{"compound": "InS3Si", "space_group": "No. 162", "method": "r2SCAN+D3(BJ)", "hole effective mass mh* harmonically averaged over directions [m₀]": 1.672}
{"compound": "AgAl3P2Te2", "space_group": "No. 115", "method": "PBEsol", "hole effective mass mh* harmonically averaged over directions [m₀]": 0.560, "Hill shear modulus [GPa]": 25.31, "Hill-averaged Young's modulus [GPa]": 67.32, "second-order elastic constant C11 [GPa]": 110.5, "second-order elastic constant C12 [GPa]": 33.03}
{"compound": "AsCdGaS", "space_group": "No. 160", "method": "HLE17", "hole effective mass mh* harmonically averaged over directions [m₀]": 0.153}
{"compound": "Ba3SrGe2Te8", "space_group": "Pm", "method": "LDA", "hole effective mass mh* harmonically averaged over directions [m₀]": 0.297}
{"compound": "Cd3Zn2Te5", "space_group": "I-4m2", "method": "r2SCAN", "hole effective mass mh* harmonically averaged over directions [m₀]": 0.221}
{"compound": "Cd6S5Se", "space_group": "No. 189", "method": "TASK", "remark": "doubtful", "hole effective mass mh* harmonically averaged over directions [m₀]": 0.520}
{"compound": "As2Ga7P4Sb", "space_group": "No. 160", "method": "AK13", "hole effective mass mh* harmonically averaged over directions [m₀]": 0.255}
{"compound": "AlAsO4", "space_group": "No. 13", "method": "r2SCAN", "remark": "doubtful", "hole effective mass mh* harmonically averaged over directions [m₀]": 1.727}
{"compound": "ClFRb", "space_group": "No. 139", "method": "BLYP", "remark": "doubtful", "hole effective mass mh* harmonically averaged over directions [m₀]": 4.506}
{"compound": "S2TeZn3", "space_group": "No. 156", "method": "PBEsol", "remark": "doubtful: the gap is so narrow that the bands may be inverted", "hole effective mass mh* harmonically averaged over directions [m₀]": 0.208}
{"compound": "AuC2N3", "space_group": "Cmcm", "method": "rVV10", "remark": "doubtful", "hole effective mass mh* harmonically averaged over directions [m₀]": 0.908}
{"compound": "AlCuSe4Zn2", "space_group": "No. 121", "method": "PBEsol", "hole effective mass mh* harmonically averaged over directions [m₀]": 0.286, "Hill shear modulus [GPa]": 29.31, "Hill-averaged Young's modulus [GPa]": 77.01, "second-order elastic constant C11 [GPa]": 93.26, "second-order elastic constant C12 [GPa]": 56.00}
{"compound": "BaCa3Se4", "space_group": "No. 123", "method": "SG4", "hole effective mass mh* harmonically averaged over directions [m₀]": 0.388, "Hill shear modulus [GPa]": 28.73, "Hill-averaged Young's modulus [GPa]": 71.62, "second-order elastic constant C11 [GPa]": 82.30, "second-order elastic constant C12 [GPa]": 42.07}
{"compound": "RbInAsH", "space_group": "P3m1", "method": "HSE06", "remark": "doubtful", "hole effective mass mh* harmonically averaged over directions [m₀]": 0.206}
{"compound": "Cd2PSb3Si2", "space_group": "No. 5", "method": "mBEEF", "hole effective mass mh* harmonically averaged over directions [m₀]": 0.140}
{"compound": "HgMg2Se5Zn2", "space_group": "No. 160", "method": "r2SCAN", "hole effective mass mh* harmonically averaged over directions [m₀]": 0.351}
{"compound": "GeO8Sr6", "space_group": "No. 225", "method": "PBEsol", "hole effective mass mh* harmonically averaged over directions [m₀]": 1.248, "Hill shear modulus [GPa]": 57.39, "Hill-averaged Young's modulus [GPa]": 143.6, "second-order elastic constant C11 [GPa]": 182.6, "second-order elastic constant C12 [GPa]": 52.96, "second-order elastic constant C44 [GPa]": 52.90}
{"compound": "AlNaSe2", "space_group": "No. 5", "method": "PBEsol", "hole effective mass mh* harmonically averaged over directions [m₀]": 1.562, "Hill shear modulus [GPa]": 3.61, "Hill-averaged Young's modulus [GPa]": 9.77, "Poisson's ratio (Hill)": 0.354, "vL (polycrystal) [km/s]": 2.605}
{"compound": "BaTa2O6", "space_group": "P-31m", "method": "LDA", "hole effective mass mh* harmonically averaged over directions [m₀]": 1.018, "Hill shear modulus [GPa]": 41.04, "Hill-averaged Young's modulus [GPa]": 108.7, "second-order elastic constant C11 [GPa]": 236.8, "second-order elastic constant C12 [GPa]": 129.7}
{"compound": "Cd2P3SbSi2", "space_group": "No. 5", "method": "PBEsol", "hole effective mass mh* harmonically averaged over directions [m₀]": 0.184}
{"compound": "Ba2SrB2O6", "space_group": "R-3m", "method": "AM05", "remark": "doubtful", "hole effective mass mh* harmonically averaged over directions [m₀]": 1.685}
{"compound": "Al2AsBP2", "space_group": "No. 156", "method": "LDA", "hole effective mass mh* harmonically averaged over directions [m₀]": 0.311}
{"compound": "S2Sb3ScSe4", "space_group": "No. 6", "method": "r2SCAN+D3(BJ)", "hole effective mass mh* harmonically averaged over directions [m₀]": 0.308, "maximum phonon frequency at Γ (simulation cell) [cm-1]": 287.8}
{"compound": "Al2BiInP2", "space_group": "No. 8", "method": "r2SCAN", "remark": "doubtful", "hole effective mass mh* harmonically averaged over directions [m₀]": 0.342}
{"compound": "CaN2Si", "space_group": "No. 122", "method": "PBEsol", "hole effective mass mh* harmonically averaged over directions [m₀]": 1.271, "Hill shear modulus [GPa]": 77.68, "Hill-averaged Young's modulus [GPa]": 197.3, "second-order elastic constant C11 [GPa]": 347.1, "second-order elastic constant C12 [GPa]": 72.52}
{"compound": "CdHg2S5Zn2", "space_group": "No. 119", "method": "PBEsol", "hole effective mass mh* harmonically averaged over directions [m₀]": 0.189, "Hill shear modulus [GPa]": 21.58, "Hill-averaged Young's modulus [GPa]": 58.47, "second-order elastic constant C11 [GPa]": 101.5, "second-order elastic constant C12 [GPa]": 38.74}
{"compound": "CdMgO4Zn2", "space_group": "No. 25", "method": "r2SCAN+rVV10", "remark": "doubtful", "hole effective mass mh* harmonically averaged over directions [m₀]": 0.731}
{"compound": "Mn3Te4Zn", "space_group": "No. 160", "method": "HSE06", "remark": "not the ground state", "hole effective mass mh* harmonically averaged over directions [m₀]": 0.272, "maximum site-projected spin moment [Bohr magnetons]": 4.704}
{"compound": "BiIr2P2Sb", "space_group": "No. 4", "method": "PBEsol", "hole effective mass mh* harmonically averaged over directions [m₀]": 0.315, "Hill shear modulus [GPa]": 93.30, "Hill-averaged Young's modulus [GPa]": 233.4, "maximum phonon frequency at Γ (simulation cell) [cm-1]": 469.8, "mixing energy relative to IrSbP and IrBiP in the P21/c structure [meV atom⁻¹]": 8.792, "Poisson's ratio (Hill)": 0.251}
{"compound": "AgCuCdSiSe4", "space_group": "I-4", "method": "WC", "hole effective mass mh* harmonically averaged over directions [m₀]": 0.182}
{"compound": "La2O6SnSr", "space_group": "No. 148", "method": "r2SCAN+rVV10", "hole effective mass mh* harmonically averaged over directions [m₀]": 1.195}
{"compound": "Ba2C4CaCdO12", "space_group": "No. 6", "method": "r2SCAN", "remark": "doubtful", "hole effective mass mh* harmonically averaged over directions [m₀]": 2.622}